formula; space group; functional; remark; density of states within about 0.4 eV of the Fermi level [states/eV per atom]
Ba6Ga5O; R-3c; HSE06; doubtful: the average over energy may be far from the value at the Fermi level itself, and can even change the other way; 0.405
B2 NiAl; -; WC; -; 0.434